Simulation summary

According to r2SCAN+D3(BJ)-ATM, zirconium titanium boride (ZrTi3B2) (space group P-1) (+0.75% biaxial strain parallel to (100)) has a calculated band gap of 0.00 eV.
At the N12-SX level, cesium magnesium cadmium phosphide (Cs2MgCdP2) (space group P-4m2) shows a calculated band gap of 1.56 eV.